crystal & symmetry & case & functional & result \\
\hline
RuNbO4 & Cmmm & +0.8% biaxial strain in the (100) plane & DFT (PBEsol) & d_max from Ru to its first coordination shell 2.029 Å; ε_⊥ (normal to the (100) plane) -0.470 % \\
ordered KBr₀.₇₅Cl₀.₂₅ & Pm3̄m & - & DFT (PBE) & theoretical smallest direct gap 4.463 eV \\